Calculated properties

Task: estimate the N12 result for cubic Ta3Te (Pm-3n).
Answer: density of electronic states g(E) within roughly 0.4 eV on either side of the Fermi level 0.500 states/eV per atom

Q: What does r²SCAN+rVV10 give for orthorhombic PtIrCe2Si2 (Imm2) (1 + 1 superlattice)?
A: The density of electronic states g(E) within roughly 0.4 eV on either side of the Fermi level is 2.186 states/eV per atom.